Simulation summary

Crystal & Symmetry & System & Functional & Result \\
\hline
Cu2O & Pn-3m & Ag on Cu's site & DFT (r2SCAN) & Q_Bader(Ag), q = 0 0.42 e \\
adatom on Ag(111) & - & added Ag atom (originally bonded to 3 Ag) carrying 1 I, 1.80 nm² cell & r2SCAN+rVV10 & net Bader charge on the Ag atom 0.15 e; outward displacement of the Ag atom -0.02 Å; minimum Ag-surface bond length 2.69 Å; number of remaining Ag–surface bonds 3 \\
zinc blende ZnTe & - & silver replacing zinc & r2SCAN+rVV10 & Q_Bader(Ag), q = 0 0.11 e; Q_Bader(Ag), q = -1 0.09 e \\
rutile SnO2 & P42/mnm & interstitial Ag & DFT (r2SCAN) & Q_Bader(Ag), q = +3 1.10 e; Q_Bader(Ag), q = +2 0.86 e; Q_Bader(Ag), q = +1 0.50 e \\
rhombohedral GaInZnO4 & R3m & silver replacing gallium & DFT (r2SCAN) & Q_Bader(Ag), q = 0 1.18 e; Q_Bader(Ag), q = -1 0.96 e \\